When Li$_{2}$RuIn (space group F-43m, No. 216) is calculated with AM05, the volume is 15 Å³ per atom.
We ran GGA-PBEsol on LiIrAs$_{2}$O$_{6}$ (space group R3, No. 146) and found that its computed band gap is 0.8 eV.
We ran SCAN+rVV10 on RbICl$_{2}$ (space group P6$_{3}$/mmc, No. 194) and found that its hole mass (harmonic mean over directions) is 2.334 m_e.
We ran GGA-PBEsol on NaKInGaF$_{6}$ (space group F-43m, No. 216) (remark: doubtful: two programs disagree under PBEsol) and found that its hole mass (harmonic mean over directions) is 1.376 m_e.
We ran SevenNet-0 (machine-learned potential) on ZrTi$_{3}$O$_{2}$S$_{2}$ (space group P3m1, No. 156) (remark: doubtful: it relaxed to a cell whose proportions differ from the given one's by over 8%) and found that its lowest optical phonon at the zone centre (negative if imaginary) is 35.57 cm⁻¹.
We ran PET-OMat-S (machine-learned potential) on SrCaAu$_{2}$Ag$_{2}$ (space group C2/m, No. 12) and found that its highest zone-centre vibration of the computed cell is 177.6 cm⁻¹.
When Zn$_{3}$SnS$_{4}$ (space group P4/mmm, No. 123) is calculated with PET-OMAD-S (machine-learned potential) (remark: without LO-TO splitting), the highest zone-center phonon frequency is 299 cm⁻¹.
We ran DFT-LDA on Mg4Se3S (space group Pm-3m) and found that its energy of mixing from MgS and MgSe in the Fm-3m structure is 17.40 meV/atom.